DFT results

r²SCAN+rVV10 predicts that monoclinic P21/c ZrO2 co-doped with Sr (6.25%) and W (6.25%) on the cation sublattice (zero external stress, random alloy modelled by one Zr28Sr2W2O64 SQS) has a mean Born effective charge of Sr of 2.64 e, a mean Born effective charge of Zr of 5.34 e, a mean Born effective charge of W of 6.90 e and a mean Born effective charge of O of -2.63 e.

r²SCAN+rVV10 predicts that monoclinic Hf0.5Zr0.5O2 (P21/c) with Sr on 3.12% of its metal sites, 1.56% of its O sites vacant as charge compensation and an extra 3.12% vacant without it (zero external stress, random alloy modelled by one Zr16Hf15SrO61 SQS) has a mean Born effective charge of Sr of 2.53 e, a mean Born effective charge of Hf of 5.14 e, a mean Born effective charge of Zr of 5.04 e and a mean Born effective charge of O of -2.63 e.